Calculations on W2Si (Fddd) with DFT (r2SCAN) yield a formation enthalpy of -0.16 eV per atom.